Simulation summary

Compound & System & Method & Minimum intra-cluster Al-Al bond length [Å] & Distance to the nearest surface Se atom [Å] & Q_Bader of the cluster [e] & net Hirshfeld spin moment of the cluster [μB] & Binding energy of the cluster to the surface, relative to the free cluster in the same frozen geometry (positive if bound) [eV] \\
\hline
Al_2 cluster on monolayer MoSe2 & energetically best arrangement flat on the substrate & r²SCAN+rVV10 & 2.73 & 2.61 & 1.28 & 0.0 & 1.53 \\